Simulation summary

AlIn<sub>6</sub>N<sub>7</sub> (R3m), Ge<sub>N</sub> (site 5 of 7), 14.3% Ge | PBEsol | calculated E<sub>LUMO</sub> − E<sub>HOMO</sub> 0.000 eV
stannite SnHgCu<sub>2</sub>Se<sub>4</sub> (I-42m), Nb<sub>Sn</sub>, 1 in 4 | r2SCAN+rVV10 (remark: doubtful: the moment doesn't fit the electron count, so bands are partly filled on this k-mesh) | calculated E<sub>LUMO</sub> − E<sub>HOMO</sub> 0.000 eV
NbVO<sub>4</sub> (Pmma), Hf<sub>Nb</sub>, 1 in 4 | HSE06 | calculated E<sub>LUMO</sub> − E<sub>HOMO</sub> 1.201 eV | net spin magnetization integrated over the cell 7 μ_B | largest atomic spin magnetic moment 1.778 μ_B
Cu2GaAlS4 (I-42m), Cl substituting for S, 1 in 16 | HSE06 | calculated E<sub>LUMO</sub> − E<sub>HOMO</sub> 0.000 eV
Sn<sub>2</sub>Pb<sub>2</sub>SSe<sub>3</sub> (P4mm), As<sub>Se</sub> (site 2 of 3), 1 in 12 | LDA | calculated E<sub>LUMO</sub> − E<sub>HOMO</sub> 0.000 eV
Zn<sub>3</sub>S<sub>2</sub>Se (P3m1), Bi<sub>Se</sub>, 1 in 4 | HSE06 | calculated E<sub>LUMO</sub> − E<sub>HOMO</sub> 0.000 eV
α-CuI<sub>2</sub>O<sub>6</sub>, Cr<sub>Cu</sub>, 1 in 4 | r2SCAN+rVV10 | calculated E<sub>LUMO</sub> − E<sub>HOMO</sub> 0.000 eV
Ba2OsHO6 (Cm), neutral O vacancy (site 5 of 5), 30-atom cell | HSE06 (remark: not the ground state) | calculated E<sub>LUMO</sub> − E<sub>HOMO</sub> 0.388 eV | net spin magnetization integrated over the cell 5 μ_B | largest atomic spin magnetic moment 0.962 μ_B
Tl<sub>2</sub>Cd<sub>3</sub>Sb<sub>3</sub> (P-1) | WC | calculated E<sub>LUMO</sub> − E<sub>HOMO</sub> 0.000 eV
Mn<sub>2</sub>TiS<sub>6</sub> (P-3m1), neutral Ti<sub>Mn</sub>, 36-atom cell | N12 (remark: doubtful: the moment doesn't fit the electron count, so bands are partly filled on this k-mesh) | calculated E<sub>LUMO</sub> − E<sub>HOMO</sub> 0.000 eV
ZrHfS<sub>2</sub>Te<sub>2</sub>, ultrathin sheet | HSE06 | calculated E<sub>LUMO</sub> − E<sub>HOMO</sub> 0.070 eV
Al<sub>2</sub>InPAs<sub>2</sub> (P3m1), Sn<sub>Al</sub> (site 4 of 4), 1 in 16 | LDA | calculated E<sub>LUMO</sub> − E<sub>HOMO</sub> 0.000 eV